Computed values

transition-state theory on ωB97M-V//r²SCAN+rVV10 gives benzotriazole adsorbed on amorphous SiO2 with a methylated surface, used as a model of SiOCH, having 2.8 Si-CH3 and 1.4 OH per square nanometer (1.45 nm² periodic slab model) (remark: not checked against measurements; one patch of a glass that a learned potential made; the slab may have a lower form) a kB T² d ln k_des/dT for molecular desorption at 250 °C of 0.84 eV, a log10 of the rate constant for non-dissociative desorption in s⁻¹ at 150 °C of 7.7, a log10 of the rate constant for non-dissociative desorption in s⁻¹ at 250 °C of 9.6, a log10 of the rate constant for non-dissociative desorption in s⁻¹ at 350 °C of 10.9 and a log10 of the rate constant for non-dissociative desorption in s⁻¹ at 450 °C of 11.8.